[scalar-relativistic CCSD(T)] two-atom system of uncharged Mn and I in free space, lowest-energy state found, zero impact parameter, as a function of c.m. collision energy (remark: not checked against measurements): turning-point distance for a collision energy of 30 eV = 1.421 Å, turning-point distance for a collision energy of 100 eV = 1.129 Å, turning-point distance for a collision energy of 300 eV = 0.872 Å, turning-point distance for a collision energy of 1000 eV = 0.620 Å
[scalar-relativistic ωB97M-V] two-atom system of uncharged Be and Sb in free space, lowest-energy state found, zero impact parameter, as a function of c.m. collision energy (remark: not checked against measurements): turning-point distance for a collision energy of 1 eV = 1.777 Å, turning-point distance for a collision energy of 3 eV = 1.636 Å, turning-point distance for a collision energy of 10 eV = 1.392 Å, turning-point distance for a collision energy of 30 eV = 1.102 Å, turning-point distance for a collision energy of 100 eV = 0.809 Å, turning-point distance for a collision energy of 300 eV = 0.587 Å
[scalar-relativistic r²SCAN] an isolated pair of neutral Ar and Ni atoms, lowest electronic state found, head-on collision, by centre-of-mass energy (remark: not checked against measurements): turning-point distance for a collision energy of 1000 eV = 0.4945 Å, turning-point distance for a collision energy of 3000 eV = 0.3298 Å
[scalar-relativistic Hartree-Fock] two-atom system of uncharged Li and In in free space, lowest-energy state found, zero impact parameter, as a function of c.m. collision energy (remark: not checked against measurements): turning-point distance for a collision energy of 1 eV = 2.034 Å, turning-point distance for a collision energy of 3 eV = 1.721 Å, turning-point distance for a collision energy of 10 eV = 1.337 Å, turning-point distance for a collision energy of 30 eV = 1.032 Å, turning-point distance for a collision energy of 100 eV = 0.754 Å, turning-point distance for a collision energy of 300 eV = 0.520 Å
[scalar-relativistic MP2] two-atom system of uncharged Tc and Hg in free space, lowest-energy state found, zero impact parameter, as a function of c.m. collision energy (remark: not checked against measurements): turning-point distance for a collision energy of 1 eV = 2.311 Å, turning-point distance for a collision energy of 3 eV = 2.103 Å, turning-point distance for a collision energy of 10 eV = 1.829 Å, turning-point distance for a collision energy of 30 eV = 1.538 Å, turning-point distance for a collision energy of 100 eV = 1.233 Å
[scalar-relativistic LDA] an isolated pair of neutral F and Rh atoms, lowest electronic state found, head-on collision, by centre-of-mass energy (remark: not checked against measurements): turning-point distance for a collision energy of 1000 eV = 0.4638 Å, turning-point distance for a collision energy of 3000 eV = 0.3031 Å
[scalar-relativistic MP2] two-atom system of uncharged Rh and W in free space, lowest-energy state found, zero impact parameter, as a function of c.m. collision energy (remark: not checked against measurements): turning-point distance for a collision energy of 1000 eV = 0.720 Å, turning-point distance for a collision energy of 3000 eV = 0.531 Å
[scalar-relativistic LDA] two-atom system of uncharged Rh and Pt in free space, lowest-energy state found, zero impact parameter, as a function of c.m. collision energy (remark: not checked against measurements): turning-point distance for a collision energy of 300 eV = 0.964 Å, turning-point distance for a collision energy of 1000 eV = 0.735 Å, turning-point distance for a collision energy of 3000 eV = 0.541 Å
[scalar-relativistic r²SCAN] an isolated pair of neutral Ni and Au atoms, lowest electronic state found, head-on collision, by centre-of-mass energy (remark: not checked against measurements): turning-point distance for a collision energy of 1 eV = 1.813 Å, turning-point distance for a collision energy of 3 eV = 1.730 Å, turning-point distance for a collision energy of 10 eV = 1.569 Å, turning-point distance for a collision energy of 30 eV = 1.362 Å, turning-point distance for a collision energy of 100 eV = 1.107 Å, turning-point distance for a collision energy of 300 eV = 0.877 Å
[scalar-relativistic r²SCAN] two-atom system of uncharged Ne and Xe in free space, lowest-energy state found, zero impact parameter, as a function of c.m. collision energy (remark: this method missed its lab check on noble gases' repulsion below 80 eV): turning-point distance for a collision energy of 1000 eV = 0.508 Å, turning-point distance for a collision energy of 3000 eV = 0.3376 Å
[scalar-relativistic PBE0] two-atom system of uncharged Mn and Zn in free space, lowest-energy state found, zero impact parameter, as a function of c.m. collision energy (remark: not checked against measurements): turning-point distance for a collision energy of 1000 eV = 0.527 Å, turning-point distance for a collision energy of 3000 eV = 0.374 Å
[scalar-relativistic CCSD(T)] two-atom system of uncharged Ru and Rh in free space, lowest-energy state found, zero impact parameter, as a function of c.m. collision energy (remark: not checked against measurements): turning-point distance for a collision energy of 10 eV = 1.519 Å, turning-point distance for a collision energy of 30 eV = 1.344 Å, turning-point distance for a collision energy of 100 eV = 1.122 Å, turning-point distance for a collision energy of 300 eV = 0.911 Å, turning-point distance for a collision energy of 1000 eV = 0.690 Å, turning-point distance for a collision energy of 3000 eV = 0.4911 Å
[scalar-relativistic r²SCAN] two-atom system of uncharged Ga and In in free space, lowest-energy state found, zero impact parameter, as a function of c.m. collision energy (remark: not checked against measurements): turning-point distance for a collision energy of 1000 eV = 0.634 Å, turning-point distance for a collision energy of 3000 eV = 0.457 Å
[scalar-relativistic PBE0] two-atom system of uncharged Ne and Na in free space, lowest-energy state found, zero impact parameter, as a function of c.m. collision energy (remark: not checked against measurements): turning-point distance for a collision energy of 1 eV = 1.760 Å, turning-point distance for a collision energy of 3 eV = 1.510 Å, turning-point distance for a collision energy of 10 eV = 1.256 Å, turning-point distance for a collision energy of 30 eV = 1.031 Å, turning-point distance for a collision energy of 100 eV = 0.743 Å, turning-point distance for a collision energy of 300 eV = 0.4971 Å
[scalar-relativistic MP2] two-atom system of uncharged Rh and Hg in free space, lowest-energy state found, zero impact parameter, as a function of c.m. collision energy (remark: not checked against measurements): turning-point distance for a collision energy of 1 eV = 2.094 Å, turning-point distance for a collision energy of 3 eV = 1.970 Å, turning-point distance for a collision energy of 10 eV = 1.757 Å, turning-point distance for a collision energy of 30 eV = 1.522 Å, turning-point distance for a collision energy of 100 eV = 1.244 Å
[scalar-relativistic ωB97M-V] an isolated pair of neutral Mn and Hg atoms, lowest electronic state found, head-on collision, by centre-of-mass energy (remark: not checked against measurements): turning-point distance for a collision energy of 1 eV = 2.351 Å, turning-point distance for a collision energy of 3 eV = 2.061 Å, turning-point distance for a collision energy of 10 eV = 1.740 Å, turning-point distance for a collision energy of 30 eV = 1.449 Å, turning-point distance for a collision energy of 100 eV = 1.131 Å, turning-point distance for a collision energy of 300 eV = 0.880 Å
[scalar-relativistic PBE0] an isolated pair of neutral N and Zr atoms, lowest electronic state found, head-on collision, by centre-of-mass energy (remark: not checked against measurements): turning-point distance for a collision energy of 1 eV = 1.286 Å, turning-point distance for a collision energy of 3 eV = 1.250 Å, turning-point distance for a collision energy of 10 eV = 1.159 Å, turning-point distance for a collision energy of 30 eV = 1.020 Å, turning-point distance for a collision energy of 100 eV = 0.825 Å, turning-point distance for a collision energy of 300 eV = 0.626 Å
[scalar-relativistic r²SCAN] an isolated pair of neutral O and W atoms, lowest electronic state found, head-on collision, by centre-of-mass energy (remark: not checked against measurements): turning-point distance for a collision energy of 300 eV = 0.676 Å, turning-point distance for a collision energy of 1000 eV = 0.4773 Å, turning-point distance for a collision energy of 3000 eV = 0.3248 Å
[scalar-relativistic LDA] two-atom system of uncharged Be and Re in free space, lowest-energy state found, zero impact parameter, as a function of c.m. collision energy (remark: not checked against measurements): turning-point distance for a collision energy of 300 eV = 0.579 Å, turning-point distance for a collision energy of 1000 eV = 0.3874 Å, turning-point distance for a collision energy of 3000 eV = 0.2481 Å
[scalar-relativistic r²SCAN] two-atom system of uncharged Ti and Se in free space, lowest-energy state found, zero impact parameter, as a function of c.m. collision energy (remark: not checked against measurements; r2SCAN's free Ti atom has a configuration that isn't the lowest in CCSD(T)): turning-point distance for a collision energy of 1 eV = 1.693 Å, turning-point distance for a collision energy of 3 eV = 1.637 Å, turning-point distance for a collision energy of 10 eV = 1.500 Å, turning-point distance for a collision energy of 30 eV = 1.295 Å, turning-point distance for a collision energy of 100 eV = 1.027 Å
[scalar-relativistic CCSD(T)] two-atom system of uncharged C and Hf in free space, lowest-energy state found, zero impact parameter, as a function of c.m. collision energy (remark: not checked against measurements; lacks spin-orbit coupling, which matters here): turning-point distance for a collision energy of 1 eV = 1.394 Å, turning-point distance for a collision energy of 3 eV = 1.341 Å, turning-point distance for a collision energy of 10 eV = 1.219 Å, turning-point distance for a collision energy of 100 eV = 0.833 Å
[scalar-relativistic PBE0] two-atom system of uncharged As and Hg in free space, lowest-energy state found, zero impact parameter, as a function of c.m. collision energy (remark: not checked against measurements): turning-point distance for a collision energy of 1000 eV = 0.690 Å, turning-point distance for a collision energy of 3000 eV = 0.507 Å
[scalar-relativistic MP2] two-atom system of uncharged B and Kr in free space, lowest-energy state found, zero impact parameter, as a function of c.m. collision energy (remark: not checked against measurements): turning-point distance for a collision energy of 1000 eV = 0.3647 Å, turning-point distance for a collision energy of 3000 eV = 0.2177 Å
[scalar-relativistic PBE0] two-atom system of uncharged Be and Mg in free space, lowest-energy state found, zero impact parameter, as a function of c.m. collision energy (remark: not checked against measurements): turning-point distance for a collision energy of 1000 eV = 0.2193 Å, turning-point distance for a collision energy of 3000 eV = 0.117 Å